{"formula": "Σ13 (510)[001] symmetric tilt grain boundary in bcc Mo", "xc": "r²SCAN + Landauer transport", "remark": "this method missed its lab check", "area-normalized resistance [fΩ m²]": 0.587, "⟨R⟩, average electron reflection probability [%]": 42.0, "conductance per area from the Landauer formula [×10¹⁵ S/m²]": 0.7161}
{"formula": "Hf2NiP", "sg": "#11", "case": "DFT-r2SCAN optimised structure, b0 < a0 < c0", "xc": "PBEsol + Boltzmann transport with a constant mean free path", "remark": "the same calculation in r2SCAN missed its lab check; a component's sign depends on the scattering that is assumed; so anisotropic that a polycrystal's value can lie far from the mean", "orientationally averaged weak-field ordinary Hall coefficient at 295 K [×10⁻¹⁰ m³/C]": 0.883}
{"formula": "H interstitial in an amorphous Ga-Zn mixed oxide (Ga:Zn = 1:2 by moles of metal)", "case": "in charge state -1, bonded as H–O(Zn)3 with O–Zn distances 2.06, 2.10, 2.12 Å, next O 1.66 Å from H", "xc": "DFT (r2SCAN)", "remark": "a learned potential made the glass; this method's wavenumbers just missed their lab check", "harmonic O–H stretch wavenumber [1/cm]": 2923, "d_O-H [Å]": 1.006, "Bader net charge on hydrogen [e]": 0.61}
{"formula": "amorphous SiO2 with 4.1 OH per nm²", "case": "reaction O-H* + Ru(tmm)(CO)3 → O-Ru(CO)3(tmm·H)* (Ru(tmm)(CO)3 = tricarbonyl(trimethylenemethane)ruthenium) at a full inhibitor layer of trimethoxy(phenyl)silane (bound by SiPh(OMe)3 + H* → SiC8H11O2* + CH4O; 2.1 per nm²), less one molecule per cell,, 1.45 nm² cell", "xc": "optB88-vdW//r²SCAN+rVV10", "remark": "not checked against measurements; from a constrained structure, not a true saddle; one patch of a glass that a learned potential made; the reference layer relaxed to a lower form; the slab has a lower form", "transition-state energy relative to the separated reactants [eV]": 0.60, "surface reaction barrier starting from the adsorbed state [eV]": 1.59, "ΔETS = ETS(with inhibitor) − ETS(without inhibitor), best site on each surface [eV]": 0.70}
{"formula": "the reaction HCl* → Cl* + H* on Co/Si-terminated CoSi(100) precovered with 8.5 Cl per nm²", "case": "1.17 nm² cell", "xc": "RPBE//rev-vdW-DF2", "remark": "the surface itself rearranges; the layer rearranges into a higher form than its reference, and a lower one may exist", "reverse reaction barrier with respect to separately adsorbed products [eV]": 0.42}
{"formula": "O vacancy with added S near the amorphous HfO2/amorphous InGaZn4O7 interface", "case": "z = 0.6 Å into amorphous InGaZn4O7, with z = 0 at interface 1", "xc": "TASK", "remark": "one site in one model; a metastable level in HSE06; the glass itself may hold the carrier; the same calculation in HSE06 missed its lab check", "+1/0 trap level above the valence band edge of amorphous InGaZn4O7 [eV]": 0.01}
{"formula": "beta-Si3N4", "case": "yttrium-on-silicon substitution, charge -2, spin 1/2, about Cs symmetry, nucleus: Si with 4 N at 1.70 to 1.74 Å, 5.29 Å from the atom with the most spin, mean of 2 alike", "xc": "r²SCAN on HSE06 geometries", "remark": "this charge is never the stable one; the isotropic part lacks core polarization", "²⁹Si isotropic hyperfine coupling constant [MHz]": -9.88, "²⁹Si anisotropic hyperfine parameter b (with A∥ = a + 2b) [MHz]": -0.82}
{"formula": "the aqueous cleavage of the Si-N bond of SiH(NH2)2-NHSiH3 (a cluster model of hydrogen-rich nitride or polysilazane) by acid hydrolysis with H3O⁺", "case": "3 further explicit waters, etchant at 1 mol/L, associative path", "xc": "LC-ωPBE-D3(BJ)/SMD//B3LYP-D4", "remark": "this method missed its lab check", "Gibbs free energy change from the separated reactants to the fourth intermediate (an adduct) at 25 °C [kJ mol⁻¹]": -40.5, "relative Gibbs free energy of TS5 (3 H transfers, 25 °C, separated reactants = 0) [kJ mol⁻¹]": -19.7, "relative free energy ΔG of the adduct IM5 at 25 °C (separated reactants taken as zero) [kJ mol⁻¹]": -89.8, "ΔG(isolated reactants → TS6) at 25 °C with the Si-N bond breaking in TS6 [kJ mol⁻¹]": -69.7, "Gibbs free energy of the product complex relative to the separated reactants at 25 °C [kJ mol⁻¹]": -107.4}